Calculated properties

ordered In0.5Ga0.5Bi (No. 12)
functional: DFT (PBEsol)
N(E) within ~0.2 eV of EF: 0.462 states/eV per atom

NaRhF6 (Fm-3m), (001) surface, 8.3 Å film
functional: DFT-LDA
work function: 8.02 eV